B3LYP predicts that PbTi2O6 [P-31m] has a calculated bandgap of 2.60 eV. In the lab, BeAl2O4 (Pnma) shows a band gap of 9.0 eV (chrysoberyl, single crystal). r²SCANh predicts that BeAl2O4 [Pnma] has a calculated bandgap of 8.37 eV. HSEsol predicts that ordered Hg0.5Cd0.5Te [R3m] has a calculated bandgap of 0.54 eV. DFT-HSE06 gives La3O3Se [R-3] a calculated bandgap of 0.71 eV. DFT-HSE06 predicts that hexagonal YGaO3 [P63cm] has a calculated bandgap of 4.79 eV. DFT-HSE06 gives GeAsSe [Pnna] a calculated bandgap of 2.27 eV. DFT-HSE06 predicts that AgZnGaS3 [I-42d] has a calculated bandgap of 2.38 eV. DFT-HSE06 gives Zn2V2O7 (zinc pyrovanadate) [P21/c] a calculated bandgap of 4.44 eV. DFT-r2SCAN predicts that Ag2ICl2 [Immm] has a calculated bandgap of 0.00 eV. DFT-r2SCAN predicts that Y3SiN2 [P63/mmc] has a calculated bandgap of 0.00 eV. DFT-HSE06 predicts that Nb3Se5Br7 [P21/m] has a calculated bandgap of 1.89 eV. DFT-r2SCAN gives Mg3UN4 [Cmmm] a calculated bandgap of 1.08 eV.